Calculated properties

amorphous InGaZnO4 quenched at 3 K/ps, In atom (neighbours O at 2.07, 2.11, 2.12, 2.16 and 2.19 Å; nearest metal Zn at 2.97 Å; 4.34 Å from the defect) at an O vacancy (charge +1; the missing O was bonded to 1 In, 1 Ga and 2 Zn; nearest metals Ga at 1.6 Å, In at 2.1 Å, Zn at 2.5 Å, Zn at 2.5 Å and Zn at 3.7 Å) by r2SCAN meta-GGA (remark: a learned potential made the glass; this form is never the stable one in HSE06) -> integrated s spin density within the atom's PAW sphere 0.003 electrons, p-orbital spin population in the atom's PAW sphere 0.002 electrons, spin-up minus spin-down d occupation in the atom's PAW sphere 0.001 electrons